Formula & Space group & Method & Remark & Energy of mixing ΔE$_{mix}$ (reference states: WMoTe$_4$ and WMoS$_4$, both in space group P-6m2) [meV atom⁻¹] \\
\hline
ordered W$_{0.5}$Mo$_{0.5}$TeS & P3m1, #156 & LAK & doubtful: it includes the strain energy of another functional's geometry & 62.53 \\
WMoTeS3 & P3m1 & LAK & doubtful: it includes the strain energy of another functional's geometry & 41.54 \\